First-principles data

1. tetragonal LaCo2B2 (I4/mmm): r²SCAN La-site Vzz -24.3 ×10²¹ V/m², EFG asymmetry (La) 0.00, abs(CQ) for La 121 MHz, position of the highest-frequency peak in the lanthanum NQR spectrum 25.9 MHz, Co-site Vzz 1.78 ×10²¹ V/m², EFG asymmetry (Co) 0.00
2. tetragonal CaScGe (P4/nmm): r²SCAN Ca-site Vzz -1.16 ×10²¹ V/m², EFG asymmetry (Ca) 0.00, abs(CQ) for Ca 1.14 MHz, position of the highest-frequency peak in the calcium NQR spectrum 0.245 MHz, Sc-site Vzz 0.66 ×10²¹ V/m², EFG asymmetry (Sc) 0.00